Computed values

hydroxyl-covered (0001) face of alpha-Al2O3 bearing 15.3 bridged OH groups per square nanometre, N atom (bonded to 3 C and Al) of intact adsorbed AlH3(NMe3), coverage = 0.73/nm2 / PBEsol ΔSCF on r2SCAN+rVV10 geometries (remark: not checked against measurements) / core-level N 1s binding-energy shift (relative to N bonded to 3 C and Al in gaseous AlH3(NMe3)): -1.64 eV
water-solvated [Pt(NH3)(OH)4(H2O)] complex, singlet with an octahedral ligand arrangement / B3LYP-D4/C-PCM with 12 explicit outer waters / d_av(Pt–N_ammine): 2.058 angstrom / mean Pt–OH bond distance: 2.016 angstrom / Pt–water bond distance (avg.): 2.060 angstrom / number of hydrogen bonds donated to outer-sphere water molecules: 7 / no. of H-bonds accepted from outer H₂O: 7
gas-phase silylation Pt(CH3)2(COD) + SiHCl3 → Pt(SiCl3)(CH3)(COD) + CH4, cod: 1,5-cyclooctadiene / r2SCAN-D4//ωB97X-D3(BJ) (remark: not checked against measurements) / relative enthalpy ΔH of the singlet TS in step 2 of 2 at 298 K (separated reactants as zero): 34.0 kJ mol⁻¹
4H-SiC (P63mc), C on Si's site next to P on Si's site, on the quasi-cubic site of Si and the quasi-cubic site of Si, net spin 0 μB at charge +1 and 1 μB at charge 0 / DD-r2SCAN (remark: one charge is never the lowest (negative U); from an extrapolated curve; such values missed their lab check) / energy released on relaxing charge state 0 from the equilibrium geometry of charge state +1 to its own: 1.14 eV / Huang–Rhys factor in charge state 0, starting from the geometry of charge state +1: 23
amorphous In-Ga-Zn-O (In:Ga:Zn = 1:4:1), O atom (bonded to 3 Ga; to 2 Ga and 1 Zn without the defect; 3.90 Å from the defect) at an O vacancy (charge +2; the missing O was bonded to 2 Ga and 1 Zn; nearest metals Ga at 1.6 Å, Ga at 2.4 Å, Zn at 2.7 Å, Ga at 3.0 Å and Ga at 3.5 Å) / r2SCAN (remark: such values missed their lab check; a learned potential made the glass; includes a lasting rearrangement of the glass) / C_Q(¹⁷O): 5.87 MHz / quadrupolar asymmetry: 0.41
Sc in place of one Co atom 3.0 Å below the Co/Si-terminated CoSi(100) surface / rev-vdW-DF2 (remark: this method missed its lab check on pure metals) / energy of segregation from the corresponding site 4.3 Å deep to this site (negative if favorable): -0.84 eV
CuAu-I ordered InGaAs2 (P-4m2), Zn on Ga's site next to a vacancy of As, In and Ga in alternate (001) planes (the real alloy is mostly random), charge +2, atom: Zn with 3 As at 2.39 to 2.40 Å, part of the defect / PBEsol ΔSCF on r2SCAN geometries (remark: such values missed their lab check, which had only other elements; one k-point can split like atoms by about 0.3 eV) / Zn 2p core-level binding energy shift relative to substitutional Zn on the Ga site in charge state -1: 1.00 eV
an As vacancy near the interface of pseudomorphic Al0.25Ga0.75As on GaAs(001), 2.1 Å into the Al0.25Ga0.75As from interface 1, at a site bonded to 1 Al + 3 Ga / HISS (remark: one site in one model; the same calculation in HSE06 missed its lab check) / energy of the +3/+1 transition level relative to the valence-band edge of GaAs: 0.10 eV
AlN, missing Al atom adjacent to S substituting for N, spin-polarized, total moment 1 μB at charge state -1 and 0 μB at charge state -2 / DD-r2SCAN (remark: such values missed their lab check) / vertical emission energy for radiative electron capture at charge state -1: 2.73 eV / optical ionization energy (vertical) for electron detrapping from charge -2: 4.43 eV / E_em^vert (h⁺ capture, initial q = -2): 2.22 eV / vertical optical transition energy for hole ionization at q = -1: 3.92 eV
wurtzite GaN (P63mc), interstitial W, charge +1, spin 1/2, about Cs symmetry, nucleus: Ga with 4 N at 1.93 to 1.96 Å, 4.01 Å from the atom with the most spin, mean of 2 alike / HSE06 / ∫(ρ↑ − ρ↓) dV over the atom's Voronoi cell: 0.002 electrons / d contribution to the site's PAW-sphere spin magnetisation: 0.001 electrons
cubic diamond (C), substitutional Y dopant, charge 0, spin 1/2, about Cs symmetry, nucleus: C with 4 C at 1.50 to 1.56 Å, 2.16 Å from the atom with the most spin, mean of 2 alike / r2SCAN on HSE06 geometries (remark: in a test radical the isotropic part was over 25% off the all-electron value) / carbon-13 contact hyperfine coupling: 8.56 MHz / b(¹³C) (where A∥ = a + 2b): 1.53 MHz
the aqueous oxidation of the Si-Ge bond of SiF3-Ge(GeH3)3 (a cluster model of SiGe) by HO2⁻, 3 further explicit waters, etchant at 1 mol/L, an alternative to the lowest path found, multistep oxidation / r2SCAN-D4/SMD//B3LYP-D4 (remark: this method missed its lab check; rough, as a constrained structure stands in for a saddle; ωB97M-V's barriers for Ge and SiGe are far above those from measured etch rates) / ΔG‡(25 °C, largest rise from reactants or any earlier minimum): 37.7 kJ mol⁻¹